Calculated properties

GaN, fluorine replacing nitrogen complexed with fluorine replacing nitrogen (F_N–F_N), q = +1, S = 1/2, approximately C1 symmetry / PBEsol on HSE06 geometries (remark: this charge is never the stable one) / net spin on all the F atoms: 0.03 electrons / net spin on all the Ga atoms: 0.60 electrons / net spin on all the N atoms: 0.37 electrons
monoclinic Ga2O3, titanium replacing gallium complexed with fluorine replacing oxygen (Ti_Ga–F_O), +1 charge state, total spin 1/2, 3-coordinate O site (average O–Ga distance 1.91 Å) and 6-coordinate Ga site (average Ga–O distance 2.00 Å), approximate point group C1 / r2SCAN on HSE06 geometries / net spin on all the F atoms: 0.02 electrons / net spin on all the Ga atoms: 0.02 electrons / net spin on all the O atoms: 0.06 electrons / net spin on all the Ti atoms: 0.90 electrons